First-principles data

| Compound | Case | Functional | Remark | Electron affinity [eV] |
|---|---|---|---|---|
| W2MoSe6 | two-dimensional crystal | DFT (LDA) | - | 3.89 |
| ordered TiS0.5Se1.5 | two-dimensional crystal, on the lattice of Sn2SSe3 | rev-vdW-DF2 | - | 5.39 |
| LuLaGeI2 | two-dimensional crystal, +1.2% biaxial strain in its plane | DFT-PBE | doubtful | 4.19 |
| ReNbS3Se | two-dimensional crystal | DFT-r2SCAN | doubtful | 4.73 |